Computed values

Q: What does DFT (r2SCAN) give for Li5SbO5 (No. 12)?
A: The pressure coefficient of the band gap dE_g/dP is 48.7 meV/GPa, the theoretical bandgap volume deformation potential αV is -4.96 eV, the theoretical rate of change of the minimum vertical gap with the natural logarithm of volume is -6.10 eV and the bulk modulus (K) is 102 GPa.

Task: estimate the DFT (r2SCAN) result for PdSiF6 (No. 148).
Answer: pressure coefficient of the band gap dE_g/dP 4.9 meV/GPa, theoretical bandgap volume deformation potential αV -0.19 eV, theoretical rate of change of the minimum vertical gap with the natural logarithm of volume -2.23 eV, logarithmic volume derivative of the magnetic moment -0.01 and bulk modulus (K) 38.3 GPa

Q: What does r2SCAN+U+rVV10 give for MnH6S4O16 (No. 14)?
A: The pressure coefficient of the band gap dE_g/dP is 5.9 meV/GPa, the theoretical bandgap volume deformation potential αV is -0.11 eV, the theoretical rate of change of the minimum vertical gap with the natural logarithm of volume is -0.14 eV, the logarithmic volume derivative of the magnetic moment is 0.00 and the bulk modulus (K) is 19.3 GPa.

Task: estimate the r2SCAN+rVV10 result for Zn2AuGaTe4 (I-42m).
Answer: pressure coefficient of the band gap dE_g/dP 93.9 meV/GPa, theoretical bandgap volume deformation potential αV -5.14 eV, theoretical rate of change of the minimum vertical gap with the natural logarithm of volume -5.14 eV and bulk modulus (K) 54.8 GPa